1. kesterite Ag2ZnSiS4: mBEEF formation energy per atom -0.58 eV per atom
2. tetragonal Ba2MgO2I2 (space group #139): PBEsol+D3(BJ) (remark: doubtful: it includes the strain energy of another functional's geometry) formation energy per atom -2.49 eV per atom
3. monoclinic Cu4Si2Te5S (space group #8): r²SCAN formation energy per atom -0.14 eV per atom
4. Ti2GaN (space group R-3m): WC (remark: doubtful: it includes the strain energy of another functional's geometry) formation energy per atom -1.30 eV per atom
5. tetragonal W3TaSi8 (space group #123): r²SCAN formation energy per atom -0.33 eV per atom
6. rhombohedral Mg2Zn5S5Te2 (space group #160): PET-OMat-S (machine-learned potential) formation energy per atom -0.84 eV per atom
7. tetragonal PbGaAlSe4 (space group #125): MACE-MPA-0 (machine-learned potential) formation energy per atom -0.70 eV per atom
8. rhombohedral Be2HgZnS4 (space group #160): OFR2 formation energy per atom -0.76 eV per atom
9. WMoSi4 (space group P4/mmm): HSE06 formation energy per atom -0.46 eV per atom
10. trigonal TiPt2Se4Te2 (space group #164): r2SCAN+rVV10 formation energy per atom -0.69 eV per atom
11. monoclinic Cd2HgZnTeSe2S (space group #6): PBEsol+D3(BJ) formation energy per atom -0.41 eV per atom
12. GaAl3P3As (space group R3m): LAK formation energy per atom -0.66 eV per atom
13. orthorhombic TaW3Nb2 (space group #35): r²SCAN formation energy per atom -0.03 eV per atom
14. orthorhombic VHf2NbC4 (space group #47): LDA (remark: doubtful: it includes the strain energy of another functional's geometry) formation energy per atom -0.70 eV per atom
15. rhombohedral AlB4N5 (space group #160): HSE06 (remark: doubtful: it includes the strain energy of another functional's geometry) formation energy per atom -1.07 eV per atom
16. trigonal Re2SSeTe2 (space group #156): LDA formation energy per atom -0.02 eV per atom